DFT results

compound	system	functional	remark	result
zinc-blende ZnS(110), with one H2S for each top Zn, a third of them split into SH and H	surface Zn atom (bonded to 4 S; 3.9 Å below the surface's top heavy atom; one of 3 alike)	PBEsol ΔSCF on r2SCAN+rVV10 geometries	its lab check passed, but had no case like this; the surface is metastable, as it has a lower form; its calibration, in a metal, may not carry over	Zn 2p3/2 binding energy (referenced to the vacuum level, calibrated to one measured line) 1026.40 eV
hydroxylated wurtzite ZnO(0001), with 5.6 bridging OH per nm²	surface Zn atom (bonded to 5 O; 1.1 Å below the adsorbate-free surface's top heavy atom; one of 2 alike) beside intact adsorbed MeOH, coverage 0.92 per nm²	r2SCAN ΔSCF on r2SCAN+rVV10 geometries	the slab has an unscreened polarization field; the slab's own field lowers the top's lines by roughly 0.2 eV against the substrate's; its calibration, in a metal, may not carry over; a bond of the surface opens	Zn 2p3/2 XPS peak position on a binding-energy scale zeroed at the adsorbate-free surface's vacuum level and calibrated with one measured line 1024.31 eV
clean amorphous InGaZnO4 surface	surface Zn atom (bonded to 3 O, and to N of the adsorbate; 1.2 Å below the adsorbate-free surface's top heavy atom) beside reacted Ti(NMe2)4 (split into C6H18N3Ti (on O and Zn) and C2H6N (on Ga)), adsorbate coverage of 0.86 per nm²	HSE06 ΔSCF on r2SCAN+rVV10 geometries	its lab check passed, but had no case like this; one small patch, and a learned potential made the glass; its calibration, in a metal, may not carry over; other products may be lower	Zn 2p3/2 XPS peak position on a binding-energy scale zeroed at the adsorbate-free surface's vacuum level and calibrated with one measured line 1027.61 eV
a-HfO2 on a-InGaZn4O7	mean line of the regular Zn atoms inside the amorphous InGaZn4O7 in a stack	r2SCAN ΔSCF on HSE06 geometries	one small model of the interface	Zn 2p3/2 core-level binding energy referenced to the a-InGaZn4O7 VBM (calibrated against one experimental line) 1019.96 eV
Ir(111)-(2×2) with 0.25 ML of O in fcc sites	Zn atom (in C2H5Zn; bonded to C, and to 3 Ir of the surface) of reacted ZnEt2 (split into C2H5Zn (on Ir) and C2H5 (on Ir)), adsorbate coverage of 0.98 per nm²	r2SCAN ΔSCF on r2SCAN+rVV10 geometries	its lab check passed, but had no case like this; its calibration, in a metal, may not carry over; other products may be lower	E_B(Zn 2p3/2) (E_F = 0, calibrated to one experimental line) 1020.88 eV
bare Al(111)	Zn atom (in C2H5Zn; bonded to C, and to 3 Al of the surface) of reacted ZnEt2 (split into C2H5Zn (on Al) and C2H5 (on Al)), coverage 0.91 per nm²	PBEsol ΔSCF on r2SCAN+rVV10 geometries	its lab check passed, but had no case like this; its calibration, in a metal, may not carry over; other products may be lower	E_B(Zn 2p3/2) (E_F = 0, calibrated to one experimental line) 1021.42 eV
bare Ru(0001)	Zn atom (bonded to 3 Ru of the surface) of the adsorbed product of the step ZnEt* → Zn* + Et* (earlier: ZnEt2 dissociates at its bond to Et), coverage 0.99 per nm²	r2SCAN ΔSCF on r2SCAN+rVV10 geometries	its lab check passed, but had no case like this; its calibration, in a metal, may not carry over; the product may have lower forms	E_B(Zn 2p3/2) (E_F = 0, calibrated to one experimental line) 1021.19 eV
bare (010) surface of NiSi (space group Pnma, b < a and b < c)	Zn atom (in C2H5Zn; bonded to C, and to 2 Si and 2 Ni of the surface) of reacted ZnEt2 (split into C2H5Zn (on Ni and Si) and C2H5 (on Si)), adsorbate coverage of 0.44 per nm²	r2SCAN ΔSCF on r2SCAN+rVV10 geometries	its lab check passed, but had no case like this; the thin slab distorts; the surface is metastable, as it has a lower form; its calibration, in a metal, may not carry over; other products may be lower	E_B(Zn 2p3/2) (E_F = 0, calibrated to one experimental line) 1021.23 eV
hydroxylated monoclinic HfO2(-111), with 2.3 terminal OH and 2.3 bridging OH per nm²	Zn atom (in C2H5Zn; bonded to C, and to 2 O of the surface) of the adsorbed product of the step O-H* + ZnEt2 → O-ZnEt* + C2H6, coverage 0.76 per nm²	HSE06 ΔSCF on r2SCAN+rVV10 geometries	its lab check passed, but had no case like this; its calibration, in a metal, may not carry over; the product may have lower forms	Zn 2p3/2 XPS peak position on a binding-energy scale zeroed at the adsorbate-free surface's vacuum level and calibrated with one measured line 1026.89 eV
gaseous dimethylzinc (ZnMe2)	Zn atom (bonded to 2 C), isolated molecule	r2SCAN ΔSCF on r2SCAN+rVV10 geometries	its lab check passed, but lacked some of these elements; its calibration, in a metal, may not carry over	Zn 2p3/2 binding energy (referenced to the vacuum level, calibrated to one measured line) 1028.69 eV
clean (100) surface of germanium with p(2×2) ordering of buckled dimers	Zn atom (in C2H5Zn; bonded to C, and to Ge of the surface) of reacted ZnEt2 (split into C2H5Zn (on Ge) and C2H5 (on Ge)), adsorbate coverage of 0.78 per nm²	HSE06 ΔSCF on r2SCAN+rVV10 geometries	its lab check passed, but had no case like this; its calibration, in a metal, may not carry over; other products may be lower	Zn 2p3/2 XPS peak position on a binding-energy scale zeroed at the adsorbate-free surface's vacuum level and calibrated with one measured line 1026.91 eV
H-terminated Si0.5Ge0.5(100)-(2×1) (one H per dimer atom)	Zn atom (in C2H5Zn; bonded to C, and to Ge of the surface) of reacted ZnEt2 (split into C2H5Zn (on Ge) and C2H5 (on Si)), adsorbate coverage of 0.82 per nm²	r2SCAN ΔSCF on r2SCAN+rVV10 geometries	its lab check passed, but had no case like this; one random arrangement of the alloy; its calibration, in a metal, may not carry over; other products may be lower	Zn 2p3/2 XPS peak position on a binding-energy scale zeroed at the adsorbate-free surface's vacuum level and calibrated with one measured line 1027.22 eV
hydroxylated α-cristobalite SiO2(101) (single silanols, 4.9 OH/nm²)	Zn atom (in C6H18HfN3OZn; bonded to O and N, and to 2 O of the surface) of the adsorbed product of the step Zn-O-H* + Hf(NMe2)4 → Zn-O-Hf(NMe2)3* + HNMe2 (earlier: ZnMe2 binds at O-H and loses Me as CH4, then H2O replaces the grafted group's Me with OH, releasing CH4), adsorbate coverage of 0.61 per nm²	r2SCAN ΔSCF on r2SCAN+rVV10 geometries	its lab check passed, but had no case like this; its calibration, in a metal, may not carry over; the product may have lower forms	Zn 2p3/2 XPS peak position on a binding-energy scale zeroed at the adsorbate-free surface's vacuum level and calibrated with one measured line 1027.43 eV
pristine (0001) facet of β-phase Si3N4	Zn atom (in C2H5Zn; bonded to C, and to 3 N and Si of the surface) of reacted ZnEt2 (split into C2H5Zn (on N and Si) and C2H5 (on Si)), adsorbate coverage of 0.67 per nm²	PBEsol ΔSCF on r2SCAN+rVV10 geometries	its lab check passed, but had no case like this; the surface is metastable, as it has a lower form; its calibration, in a metal, may not carry over; other products may be lower; less sure, as electrons probably drifted into a level that the hole pulls down	Zn 2p3/2 XPS peak position on a binding-energy scale zeroed at the adsorbate-free surface's vacuum level and calibrated with one measured line 1028.36 eV